Calculations on interstitial Ru in galena (PbS) in Fm-3m (in the growth that favours it most) with r²SCAN+rVV10 with HSE06 band edges (remark: further charges may be stable) yield a defect formation energy at mid-gap of 3.18 eV.
Calculations on a Be-on-Al substitution in delafossite silver aluminate in R-3m, no. 166 (chemical potentials set by the host's decomposition products) with r²SCAN with HSE06 band edges yield a defect formation energy at mid-gap of 1.94 eV.